Simulation summary

When the etch step *RhF3 + *F → RhF4(g) (the Rh is an adatom, and takes F from the terrace) on Rh(111) with 9.1×10¹⁴ F/cm² on its terrace (0.99 nm² slab cell) is calculated with r2SCAN+rVV10 (remark: r2SCAN+rVV10's magnetism here may be an artefact), the rhodium-fluorine distance in the transition-state geometry, for the bond that forms is 2.89 Å, the Rh-F separation at the saddle point (bond broken in the reaction) is 2.35 Å and the minimum possible magnitude of the TS imaginary frequency is 31 cm-1.